{"formula": "aqueous cleavage of the Si-O bond of Si(SiH3)3-OH (a cluster model of silicon) by F⁻", "case": "3 further explicit waters, etchant at 1 mol/L, associative path", "xc": "r2SCAN-D4/SMD//B3LYP-D4", "remark": "this method missed its lab check; in ωB97M-V/SMD it lies below a neighboring minimum, so is no barrier from that side", "Gibbs energy of the second transition state relative to the separated reactants (Si-O breaks and 2 H transfers, 25 °C) [kJ/mol]": 73.1}
{"formula": "aqueous HF/HCl etching of the Si-O bond of Si(OH)2F-OH", "case": "3 further explicit waters, etchant at 1 mol/L, its parts already together, associative path", "xc": "PBE0-D3(BJ)/SMD//B3LYP-D4", "remark": "this method missed its lab check; in ωB97M-V/SMD it lies below a neighboring minimum, so is no barrier from that side", "Gibbs energy of the second transition state relative to the separated reactants (H transfer, 25 °C) [kJ/mol]": 23.8}
{"formula": "cleavage of the Si–O bond in Si(CH2Cl)(CH3)2-OSiH3 (a model cluster for a silylated oxide or low-k dielectric) by aqueous HF2⁻", "case": "3 further explicit waters, etchant at 1 mol/L, associative path", "xc": "ωB97M-V/SMD//B3LYP-D4", "remark": "this method missed its lab check; in ωB97M-V/SMD it lies below a neighboring minimum, so is no barrier from that side", "Gibbs energy of the second transition state relative to the separated reactants (Si-O breaks and H transfer, 25 °C) [kJ/mol]": 69.7}
{"formula": "Hf–O scission by 2 HF(aq) in the Hf(OH)3-OHf(OH)3 cluster representing HfO2", "case": "3 further explicit waters, etchant at 1 mol/L, its parts already together, a path on which the metal first binds the new group", "xc": "r2SCAN-D4/SMD//B3LYP-D4", "remark": "this method missed its lab check; includes the metal's uptake of water; the metal may hold too few waters; forms with a further bridge, which can be much lower, were left out", "Gibbs energy of the second transition state relative to the separated reactants (Hf-F forms, 25 °C) [kJ/mol]": -121.6}
{"formula": "the aqueous cleavage of the Si-Si bond of SiH(SiH3)2-SiH3 (a cluster model of silicon) by OH⁻", "case": "3 further explicit waters, etchant at 1 mol/L, associative path", "xc": "ωB97M-V/SMD//B3LYP-D4", "remark": "this method missed its lab check", "Gibbs energy of the second transition state relative to the separated reactants (Si-Si breaks, 25 °C) [kJ/mol]": 56.9}
{"formula": "the aqueous cleavage of the Zr-O bond of ZrF3-OSi(OH)3 (a cluster model of a silicate of Zr) by HF with H3O⁺", "case": "3 further explicit waters, etchant at 1 mol/L, its parts already together, a path on which the metal first binds the new group", "xc": "ωB97M-V/SMD//B3LYP-D4", "remark": "this method missed its lab check; in ωB97M-V/SMD it lies below a neighboring minimum, so is no barrier from that side; includes the metal's uptake of water; the metal may hold too few waters; forms with a further bridge, which can be much lower, were left out", "Gibbs energy of the second transition state relative to the separated reactants (H transfer, 25 °C) [kJ/mol]": -28.4}
{"formula": "aqueous cleavage of the Si-O bond of Si(CH3)2-O in the ring Si(CH3)2O(SiH2O) (a cluster model of a low-k organosilicate) by HF with H3O⁺", "case": "3 further explicit waters, etchant at 1 mol/L, its parts already together, associative path", "xc": "ωB97M-V/SMD//B3LYP-D4", "remark": "this method missed its lab check; in ωB97M-V/SMD it lies below a neighboring minimum, so is no barrier from that side", "Gibbs energy of the second transition state relative to the separated reactants (H transfer, 25 °C) [kJ/mol]": 30.9}
{"formula": "the aqueous cleavage of the Sn-O bond of Sn(OH)3-OSn(OH)2CH3 (a cluster model of a tin-oxo resist) by H3PO4", "case": "3 further explicit waters, etchant at 1 mol/L, a path on which the metal first binds the new group", "xc": "PBE0-D3(BJ)/SMD//B3LYP-D4", "remark": "this method missed its lab check; no saddle was found, so a constrained structure stands in for it; includes the metal's uptake of water; the metal may hold too few waters; forms with a further bridge, which can be much lower, were left out", "Gibbs energy of the second transition state relative to the separated reactants (Sn-O breaks, 25 °C) [kJ/mol]": -41.3}